Computed values

r2SCAN+rVV10 run on WCl5 adsorbed on amorphous InGaZnO4 with 6.9 OH per nm², coverage 0.86 per nm², intact (remark: one small patch, and a learned potential made the glass; the surface is metastable, as it has a lower form; a bond of the surface opens) finished: net Bader charge on the adsorbate = -0.46 e, vacuum level shift on adsorption = 1.11 eV, magnitude of the adsorbate's Hirshfeld spin moment = 1.02 μB
PBEsol (partly with r2SCAN force constants) + T-matrix and Boltzmann transport run on 4H-SiC (P6₃mc), yttrium substitutional on carbon, 4H phase, Y displaced from the quasi-cubic C site into an interstitial-vacancy-like geometry, +3 charge state, without phonon-electron scattering, isotropic average (remark: the same calculation in r2SCAN missed its lab check on dopants that give free carriers; the defect's scattering is probably a little low; from a small supercell, whose images affect the defect strongly; sensitive to a small gap between the defect's levels) finished: threshold defect concentration (lowering the lattice thermal conductivity at 300 K by 10%) = 1.1e+18 cm⁻³, threshold defect concentration (lowering the lattice thermal conductivity at 300 K by 50%) = 2e+19 cm⁻³